Compound; Symmetry; System; Theory; Energy of substitution [eV]
Ag4 Ge2 Hg1 S7; Cc, monoclinic; calcium dopant on a silver site (Ca_{Ag}) (site 4 of 4), 1 of 8 replaced; PET-OMat-S (machine-learned potential); -3.1